CdPb$_{4}$S$_{2}$Te$_{3}$ (space group Cm, monoclinic), at 4 GPa; r2SCAN; volume 28.0 Å³/atom
SnIn$_{2}$MnO$_{6}$ (space group R3, rhombohedral); r2SCAN; calculated band gap 0.00 eV